Computed values

[r²SCAN] In₃Ga₃Sb₅As (Cm): highest zone-centre vibration of the computed cell = 226.2 cm⁻¹, energy of mixing from InGaSb2 and InGaAs2 in the R3m structure = -4.492 meV/atom
[PBE+D3(BJ)] selenium disulfide (C2): highest zone-centre vibration of the computed cell = 417.4 cm⁻¹, energy of mixing from Se and S in the P3121 structure = 27.36 meV/atom
[PBEsol] yttrium pyrogermanate (C2/m): highest zone-centre vibration of the computed cell = 933.3 cm⁻¹
[PBE+D3(BJ)] In₄SbAs₃ (P4̄3m): highest zone-centre vibration of the computed cell = 201.6 cm⁻¹, energy of mixing from InSb and InAs in the F-43m structure = 16.62 meV/atom